the reaction MoCp2Cl2(g) + 4 Zn(C2H5)2(g) → Mo(s) + 2 Zn(C2H5)Cl(g) + 2 Zn(g) + 2 CpH(g) + 6 C2H4(g) + 2 H2(g) was studied in CCSD(T) with measured sublimation enthalpies, where its change in enthalpy on reaction, ΔH, at 298 K equals 4.62 eV.

Within RPBE//r²SCAN+rVV10, the reaction SiH3(NiPr2) → SiH3* + NiPr2* (dissociative adsorption) on clean ZnO(10-10) (wurtzite) (1.34 nm² supercell) (remark: not checked against measurements; charge probably enters the slab's conduction band, so it's sensitive to the k-mesh and method; other bonds change too; the path was followed in a higher electronic state) is found to have a product energy referenced to the separated reactants of 0.42 eV.

the gas-phase reaction of RhCl(PF3)2 with CH3CH(CH3)OH to form Rh(CH3CH(CH3)O)(PF3)2 by proton transfer and HCl elimination was studied in ωB97X-D3(BJ), where its molar reaction entropy ΔrS at T = 298 K and p = 1 bar equals -41.1 J/(mol K) and its ZPE contribution to the enthalpy of reaction equals -14.1 kJ/mol.

Within transition-state theory on HSE06-D3(BJ)//r²SCAN+rVV10 with a ωB97M-V cluster correction, the etch step (*Si)SiF3 + HCl(g) → *SiH + SiClF3(g) (HCl breaking the last Si-Si back bond; once the site has reacted with 2 HF) on Si(110) surface with each topmost Si atom bonded to one H atom (cell area 1.25 nm²) (remark: r2SCAN+rVV10 missed its lab check on barriers; a lower path may exist) is found to have a log₁₀ of the barrier-crossing rate (s⁻¹ per free site) from the gas phase at 25 °C and 1 Torr of -44.2, a log₁₀ of the barrier-crossing rate (s⁻¹ per free site) from the gas phase at 250 °C and 1 Torr of -24.1, a log₁₀ of the barrier-crossing rate (s⁻¹ per free site) from the gas phase at 600 °C and 1 Torr of -13.3, a log10 k (k in s⁻¹, reaction from the adsorbed state, 25 °C) of -38.0 and a log10 k (k in s⁻¹, reaction from the adsorbed state, 250 °C) of -17.0.

Within DFT-r2SCAN, nonpolar orthorhombic Pbcn HfO2 co-doped with 3.12% La on the cation sublattice and 1.56% H on the anion sublattice (fully relaxed Hf31LaO63H supercell, one special quasi-random structure) (remark: not checked against measurements) is found to have a total energy difference with respect to the polar Pca2_1 polymorph of 23.4 meV per formula unit.

the transition state of the gas-phase abstraction Ta((CH3)3CN)(N(CH3)2)3 + CH3 → Ta((CH3)3CN)(CH3NCH2)(N(CH3)2)2 + CH4 (via the spin-doublet route) was studied in ωB97X-D3(BJ), where its absolute value of the imaginary frequency equals 1498 cm-1, its total Hirshfeld charge of the reactant 1 fragment equals 0.05 e and its net unpaired spin population on the atoms from the first reactant equals 0.45.

Within rev-vdW-DF2 on r²SCAN+rVV10 geometries, the reaction Si-O + NH3 → Si-NH2 + H-O of one molecule with one Si-O bond in amorphous Zn2SiO4 (at one 1.6 Å bond picked for a low transition state, with the attacked Si bonded to 4 O, and the leaving O to 1 Si and 1 Zn at an angle of 109° to the bond) (remark: barely checked against measurements; a learned potential made the glass; other bonds change too; probably about 0.2 eV too low, to judge by coupled cluster on molecules; the search is unsure in glasses with a metal; leaves out any barrier to the bond's final parting; includes a lasting rearrangement of the glass) is found to have a TS energy (relative to the isolated molecule and bare glass) of 0.46 eV.

An In atom (bonded to 4 O; 3.65 Å from the defect) at an O vacancy with one H 2.6 Å away (charge -1; as H on metal; the missing O was bonded to 4 In; the metals nearest to the vacant site are In at 1.8 Å, In at 2.1 Å, In at 2.3 Å, In at 3.0 Å and In at 3.9 Å) in amorphous In2O3 was studied in HSE06 on r²SCAN geometries (remark: such values missed their lab check, which had only other elements; a learned potential made the glass; it may ionize in a larger cell; metals trap two of the electrons, and in HSE06 such forms are almost never as stable as charge +1), where its ¹¹⁵In NQCC (C_Q) equals 408 MHz.

the product complex of the gas-phase ligand exchange TiH2Cl2 + SiH4 → TiH3Cl + SiH3Cl (singlet) was studied in ωB97X-D3(BJ), where its entropy difference ΔS vs. free reactants (298 K, 1 bar) equals -143.1 J/(mol K), its internuclear distance R(Ti–Si) of the additional bond between the two reactant fragments equals 2.60 Å, its bond order (Mayer) of the additional Ti···Si bonding interaction between the reactants equals 0.41, its internuclear distance R(Ti–H) of the additional bond between the two reactant fragments equals 1.87 Å, its bond order (Mayer) of the additional Ti···H bonding interaction between the reactants equals 0.32 and its total Hirshfeld charge of the reactant 1 fragment equals -0.08 e.

Within DFT-r2SCAN, sodium impurity atoms dissolved in NbC in Fm-3m, cubic (rich limits from the elemental reference phases or the onset of spontaneous vacancy formation, neglecting secondary compound phases) (remark: not checked against measurements; this route is in doubt) is found to have an equilibrium Ea for interstitial diffusion from the ground-state site, Nb-rich of 8.37 eV and an equilibrium Ea for interstitial diffusion from the ground-state site, C-rich of 8.43 eV.

The reaction Si-O + H2S → Si-SH + H-O of one molecule with one Si-O bond in porous organosilicate glass (SiCOH) with a CH3:Si ratio of 2:3 (Si27C18O45H54 model) (pre-reactive complex for attack on Si with 3 O and 1 C neighbours, at one 1.63 Å bond chosen for a low-lying transition state, the departing O joined to 2 Si at 144° to the bond) was studied in r²SCAN+rVV10 (remark: the glass is a bond-switching model), where its d(Si–O) between the attacked and leaving atoms equals 1.64 Å, its internuclear distance r between the attacked silicon and the sulfur of the attacking molecule equals 4.24 Å, its separation of the migrating hydrogen from the molecule-derived sulfur equals 1.34 Å and its O(leaving)–H(transferred) distance equals 3.81 Å.

Within HSE06 on r²SCAN geometries, GaAlAs2:Zn (P-4m2, 12.5% of Al sites, [Zn] = 1.4×10²¹ cm⁻³) (ordered alloy supercell, periodic charge-neutral doping, pristine r2SCAN lattice constants, SOC not included) (remark: not checked against measurements) is found to have an E_VBM − EF (pristine host, rigid bands, equal hole concentration) of 0.292 eV and a g(EF) of the undoped host in the rigid-band model at equal hole concentration of 7.4e+21 per eV per cm³.